First-principles data

When a neutral Rh vacancy in Ir2RhAl3 (P4/mmm) (24-atom cell, from the pure elements) is calculated with OFR2, the E<sub>form</sub> is 2.03 eV.
When a neutral As-on-Ga antisite (site 6 of 6) in Ga6PAs4Sb (Cm) (36-atom cell, from the pure elements) is calculated with DFT-r2SCAN, the E<sub>form</sub> is 2.22 eV.